Compound, Case, Theory, Remark, Result
amorphous SiO2 surface with an OH density of 4.1 nm⁻², "reaction C4H10O3P* + H2O → BuPO3H2 + OH* at a full inhibitor layer of butylphosphonic acid (bound by BuPO3H2 + OH* → PC4H10O3* + H2O; 3.4 per nm²), 1.45 nm² cell, gas at 10 Pa", transition-state theory on HSE06-D3(BJ)//r2SCAN+rVV10, r2SCAN+rVV10 missed its lab check on layers' densities and losses; one patch of a glass that a learned potential made; the saddle covers only part of the step; the slab has a lower form; the top comes before the co-reactant splits, "activation energy of the reaction from the adsorbed state, from the local Arrhenius slope at 250 °C 1.51 eV; log10(k/s⁻¹) from the adsorbed state at 250 °C -1.8; lg(k_rev/s⁻¹), T = 250 °C 2.7; log10 of the probability of reaction per gas-surface collision at 250 °C -10.5"
"non-crystalline RuO2 skin on Ru(0001) carrying 3.8 OH groups per nm² (native oxide of ruthenium, modelled)", "reaction [C6H6N]* + Ru(tmm)(CO)3 → [C6H6N]Ru(tmm)(CO)2* + CO (Ru(tmm)(CO)3 = tricarbonyl(trimethylenemethane)ruthenium) at a full inhibitor layer of aniline (bound by aniline + OH* → C6H6N* + H2O; 3.8 per nm²), 1.57 nm² cell, gas at 10 Pa", transition-state theory on optB88-vdW//r2SCAN+rVV10, "not checked against measurements; from a constrained structure, not a true saddle; its electronic state is in doubt; one patch of a glass that a learned potential made; with estimated vibrations", "activation energy of the reaction from the adsorbed state, from the local Arrhenius slope at 250 °C 3.45 eV; log10(k/s⁻¹) from the adsorbed state at 250 °C -20.8; log10 of the probability of reaction per gas-surface collision at 250 °C -33.2"
pristine (100) surface of TiN, "reaction [CHO2]* + MoO2Cl2 → Cl* + [CHO2]MoO2Cl* at a full inhibitor layer of HCOOH (bound by HCOOH → CHO2* + ½ H2; 5.6 per nm²), 1.78 nm² cell, gas at 10 Pa", transition-state theory on r2SCAN+rVV10, "not checked against measurements; from a constrained structure, not a true saddle; the constraint may raise the top; with estimated vibrations", "activation energy of the reaction from the adsorbed state, from the local Arrhenius slope at 400 °C 0.79 eV; lg(A/s⁻¹) for the forward reaction of the adsorbed reactant, T = 400 °C 10.5; log10(k/s⁻¹) from the adsorbed state at 400 °C 4.7; log10(r_fwd / s⁻¹) per site at 400 °C, reverse reaction neglected -4.2"
bare W(110) slab, "reaction HfCl4 → HfCl3* + Cl* at a full inhibitor layer of N,N-dimethylaniline (bound by PhNMe2 → C8H10N* + ½ H2; 2.0 per nm²), 1.48 nm² cell, gas at 10 Pa", transition-state theory on r2SCAN+rVV10, not checked against measurements; with estimated vibrations, "activation energy of the reaction from the adsorbed state, from the local Arrhenius slope at 250 °C 0.27 eV; lg(A/s⁻¹) for the forward reaction of the adsorbed reactant, T = 250 °C 13.1; log10(k/s⁻¹) from the adsorbed state at 250 °C 10.5; lg(k_rev/s⁻¹), T = 250 °C 12.1; log10(r_fwd / s⁻¹) per site at 250 °C, reverse reaction neglected 4.1"
a-Si3N4 with 4.3 NH2/nm² and 4.3 NH/nm², "reaction N-H* + MoCl5 → N-MoCl4* + HCl at a full inhibitor layer of CF3COOH (bound by CF3COOH + NH2* → C2O2F3* + NH3; 3.4 per nm²), less one molecule per cell,, 1.16 nm² cell, gas at 10 Pa", transition-state theory on HSE06-D3(BJ)//r2SCAN+rVV10, not checked against measurements; its edge-sharing tetrahedra may be unusually reactive; one patch of a glass that a learned potential made; the slab has a lower form; with estimated vibrations, "activation energy of the reaction from the adsorbed state, from the local Arrhenius slope at 400 °C 1.35 eV; log10(k/s⁻¹) from the adsorbed state at 400 °C 3.1; lg(k_rev/s⁻¹), T = 400 °C 11.9; log10 of the probability of reaction per gas-surface collision at 400 °C -6.5"
Ge(100)-(2×1) with H-Ge-Ge-H surface dimers (one H per dimer atom), "reaction PH3 → PH2* + H*, 1.28 nm² cell, gas at 10 Pa", transition-state theory on r2SCAN+rVV10, this method missed its lab check on sticking probabilities, "activation energy of the reaction from the adsorbed state, from the local Arrhenius slope at 250 °C 1.34 eV; lg(A/s⁻¹) for the forward reaction of the adsorbed reactant, T = 250 °C 11.6; log10(k/s⁻¹) from the adsorbed state at 250 °C -1.3; lg(k_rev/s⁻¹), T = 250 °C 0.5; log10(r_fwd / s⁻¹) per site at 250 °C, reverse reaction neglected -9.8"
bare Mo(110) slab, "reaction AlEt3 → C6H14Al* + H* (by C-H scission; AlEt3 = triethylaluminium), 1.12 nm² cell, gas at 10 Pa", transition-state theory on r2SCAN+rVV10, this method missed its lab check on sticking probabilities; a lower path may exist; with estimated vibrations, "activation energy of the reaction from the adsorbed state, from the local Arrhenius slope at 250 °C 0.38 eV; lg(A/s⁻¹) for the forward reaction of the adsorbed reactant, T = 250 °C 13.0; log10(k/s⁻¹) from the adsorbed state at 250 °C 9.3; lg(k_rev/s⁻¹), T = 250 °C -1.1; log10 of the probability of reaction per gas-surface collision at 250 °C 0.0"
"Si0.5Ge0.5(100)-(2×1), with one Cl on each dimer atom", "reaction PCl3 → PCl2* + Cl* (opening one of the surface's Si-Ge bonds), 1.22 nm² cell, gas at 10 Pa", transition-state theory on optB88-vdW//r2SCAN+rVV10, r2SCAN+rVV10 missed its lab check on sticking probabilities; one random arrangement of the alloy, "activation energy of the reaction from the adsorbed state, from the local Arrhenius slope at 250 °C 1.80 eV; log10(k/s⁻¹) from the adsorbed state at 250 °C -5.3; lg(k_rev/s⁻¹), T = 250 °C 4.5; log10(r_fwd / s⁻¹) per site at 250 °C, reverse reaction neglected -14.1"
amorphous Ta2O5 surface with an OH density of 4.7 nm⁻², "reaction [C4H12NSi]* + Ru(tmm)(CO)3 → [C4H12NSi]Ru(tmm)(CO)2* + CO (Ru(tmm)(CO)3 = tricarbonyl(trimethylenemethane)ruthenium) at a full inhibitor layer of bis(dimethylamino)dimethylsilane (bound by SiMe2(NMe2)2 + H* → SiC4H12N* + C2H7N; 3.1 per nm²), 1.27 nm² cell, gas at 10 Pa", transition-state theory on HSE06-D3(BJ)//r2SCAN+rVV10, not checked against measurements; an unconfirmed saddle; one patch of a glass that a learned potential made; the slab has a lower form; with estimated vibrations, "activation energy of the reaction from the adsorbed state, from the local Arrhenius slope at 250 °C 1.86 eV; log10(k/s⁻¹) from the adsorbed state at 250 °C -5.0; lg(k_rev/s⁻¹), T = 250 °C 7.4; log10 of the probability of reaction per gas-surface collision at 250 °C -19.4"
bare Cu(111) slab, "reaction HfCl4 → HfCl3* + Cl* at a full inhibitor layer of benzotriazole (bound by benzotriazole → C6H4N3* + ½ H2; 4.7 per nm²), 1.48 nm² cell, gas at 10 Pa", transition-state theory on rev-vdW-DF2//r2SCAN+rVV10, "not checked against measurements; from a constrained structure, not a true saddle; with estimated vibrations", "activation energy of the reaction from the adsorbed state, from the local Arrhenius slope at 250 °C 2.58 eV; log10(k/s⁻¹) from the adsorbed state at 250 °C -12.1; lg(k_rev/s⁻¹), T = 250 °C 12.4; log10(r_fwd / s⁻¹) per site at 250 °C, reverse reaction neglected -22.8"
bare Ru(0001), "reaction HfCp(NMe2)3 → C11H22HfN3* + H* (by C-H scission; HfCp(NMe2)3 = (cyclopentadienyl)tris(dimethylamido)hafnium) at a full inhibitor layer of trimethoxy(propyl)silane (bound by Si(nPr)(OMe)3 → SiC6H15O3* + ½ H2; 1.9 per nm²), 1.57 nm² cell, gas at 10 Pa", transition-state theory on optB88-vdW//r2SCAN+rVV10, "not checked against measurements; an unconfirmed saddle; the inhibitors move aside, over an unknown barrier; with estimated vibrations", "activation energy of the reaction from the adsorbed state, from the local Arrhenius slope at 250 °C 1.67 eV; log10(k/s⁻¹) from the adsorbed state at 250 °C -7.7; lg(k_rev/s⁻¹), T = 250 °C 9.2; log10 of the probability of reaction per gas-surface collision at 250 °C -18.5"
amorphous HfO2 surface with an OH density of 6.7 nm⁻², "reaction O-H* + HfCp2Me2 → O-Hf(C5H5)2Me* + CH4 (HfCp2Me2 = bis(cyclopentadienyl)dimethylhafnium) at a full inhibitor layer of trimethoxy(propyl)silane (bound by Si(nPr)(OMe)3 + H* → SiC5H13O2* + CH4O; 2.5 per nm²), 1.19 nm² cell, gas at 10 Pa", transition-state theory on optB88-vdW//r2SCAN+rVV10, "not checked against measurements; from a constrained structure, not a true saddle; one patch of a glass that a learned potential made; with estimated vibrations", "activation energy of the reaction from the adsorbed state, from the local Arrhenius slope at 250 °C 3.86 eV; log10(k/s⁻¹) from the adsorbed state at 250 °C -25.9; log10 of the probability of reaction per gas-surface collision at 250 °C -36.2"
amorphous Al2O3 with 7.2 OH per nm², "reaction O-H* + MoO2Cl2 → O-MoO2Cl* + HCl at a full inhibitor layer of butyl(dimethylamino)dimethylsilane (bound by SiMe2(nBu)(NMe2) + H* → SiC6H15* + C2H7N; 2.7 per nm²), 1.11 nm² cell, gas at 10 Pa", transition-state theory on r2SCAN+rVV10, not checked against measurements; one patch of a glass that a learned potential made; the slab has a lower form; with estimated vibrations, "activation energy of the reaction from the adsorbed state, from the local Arrhenius slope at 400 °C 1.50 eV; lg(A/s⁻¹) for the forward reaction of the adsorbed reactant, T = 400 °C 11.4; log10(k/s⁻¹) from the adsorbed state at 400 °C 0.2; lg(k_rev/s⁻¹), T = 400 °C 10.8; log10 of the probability of reaction per gas-surface collision at 400 °C -13.8"
Cu2O(100) with 5.6 bridging OH/nm² (model of native copper oxide), "reaction Mo(cht)(CO)3 → Mo(cht)(CO)2* + CO (Mo(cht)(CO)3 = tricarbonyl(cycloheptatriene)molybdenum), 1.43 nm² cell, gas at 10 Pa", transition-state theory on r2SCAN+rVV10, this method missed its lab check on sticking probabilities, "activation energy of the reaction from the adsorbed state, from the local Arrhenius slope at 250 °C 1.29 eV; lg(A/s⁻¹) for the forward reaction of the adsorbed reactant, T = 250 °C 12.3; log10(k/s⁻¹) from the adsorbed state at 250 °C -0.2; lg(k_rev/s⁻¹), T = 250 °C 6.7; log10 of the probability of reaction per gas-surface collision at 250 °C -9.9"
bare (001) face of TiSi2 in the C54 structure (Strukturbericht notation), "reaction RuCp2 → C10H9Ru* + H* (by C-H scission, with further changes of bonds; RuCp2 = bis(cyclopentadienyl)ruthenium), 1.57 nm² cell, gas at 10 Pa", transition-state theory on optB88-vdW//r2SCAN+rVV10, r2SCAN+rVV10 missed its lab check on sticking probabilities; a higher saddle may lie on the way; includes a rearrangement of the surface; other bonds change too; the adsorbed molecule has a nearly broken bond; the slab has a lower form, "activation energy of the reaction from the adsorbed state, from the local Arrhenius slope at 250 °C 0.24 eV; log10(k/s⁻¹) from the adsorbed state at 250 °C 10.8"
hydroxylated m-ZrO2(-111) with 4.5 × 10¹⁴ bridging OH/cm², "reaction O-H* + hexyne → O-(hexyne·H)* (hexyne = 3-hexyne), 1.33 nm² cell, gas at 10 Pa", transition-state theory on rev-vdW-DF2//r2SCAN+rVV10, this method missed its lab check on sticking probabilities; a lower path may exist, "activation energy of the reaction from the adsorbed state, from the local Arrhenius slope at 250 °C 1.08 eV; log10(k/s⁻¹) from the adsorbed state at 250 °C 1.6; lg(k_rev/s⁻¹), T = 250 °C -0.2; log10(r_fwd / s⁻¹) per site at 250 °C, reverse reaction neglected -5.6"
bare Rh(111), "reaction MoCl5 → MoCl4* + Cl*, 0.99 nm² cell, gas at 10 Pa", transition-state theory on rev-vdW-DF2//r2SCAN+rVV10, this method missed its lab check on sticking probabilities; its electronic state is in doubt; r2SCAN+rVV10's magnetism here may be an artefact, "activation energy of the reaction from the adsorbed state, from the local Arrhenius slope at 250 °C 0.15 eV; log10(k/s⁻¹) from the adsorbed state at 250 °C 11.3; lg(k_rev/s⁻¹), T = 250 °C 8.7; log10(r_fwd / s⁻¹) per site at 250 °C, reverse reaction neglected 4.1"
"model native oxide of W: a-WO3, 4.1 OH nm⁻²", "reaction O-H* + MoO2Cl2 → O-MoO2Cl* + HCl at a full inhibitor layer of (dimethylamino)trimethylsilane (bound by SiMe3(NMe2) + H* → SiC3H9* + C2H7N; 2.7 per nm²), 1.46 nm² cell, gas at 10 Pa", transition-state theory on r2SCAN+rVV10, "not checked against measurements; from a constrained structure, not a true saddle; one patch of a glass that a learned potential made; the products lie above the transition state; with estimated vibrations", "activation energy of the reaction from the adsorbed state, from the local Arrhenius slope at 400 °C 1.22 eV; lg(A/s⁻¹) for the forward reaction of the adsorbed reactant, T = 400 °C 11.8; log10(k/s⁻¹) from the adsorbed state at 400 °C 2.6; log10 of the probability of reaction per gas-surface collision at 400 °C -12.5"